Simulation summary

compound  space group  theory  result
haydeeite (Cu3Mg(OH)6Cl2)  -  r2SCAN+U+rVV10  energy barrier for interlayer sliding 32.97 meV/Å^2; interlayer sliding barrier (at the harder gap if there are two) 32.97 meV/Å^2
triclinic SrBi5O9  P1  r2SCAN+rVV10  energy barrier for interlayer sliding 11.55 meV/Å^2
BiI3-type vanadium tribromide  -  r2SCAN+rVV10  energy barrier for interlayer sliding 1.13 meV/Å^2; interlayer sliding barrier (at the harder gap if there are two) 1.13 meV/Å^2
CdI2-type rhodium ditelluride  -  r2SCAN+rVV10  energy barrier for interlayer sliding 14.04 meV/Å^2; interlayer sliding barrier (at the harder gap if there are two) 14.04 meV/Å^2
MnNbSe5  P21/m  r2SCAN+rVV10  energy barrier for interlayer sliding 3.96 meV/Å^2; interlayer sliding barrier (at the harder gap if there are two) 3.96 meV/Å^2
monoclinic MnSb2Se4  C2/m  r2SCAN+rVV10  energy barrier for interlayer sliding 4.01 meV/Å^2
monoclinic FeTa2S6  C2/m  r2SCAN+rVV10  energy barrier for interlayer sliding 2.91 meV/Å^2; interlayer sliding barrier (at the harder gap if there are two) 2.91 meV/Å^2
rhombohedral PtTe  R-3m  r2SCAN+rVV10  energy barrier for interlayer sliding 12.51 meV/Å^2; interlayer sliding barrier (at the harder gap if there are two) 12.51 meV/Å^2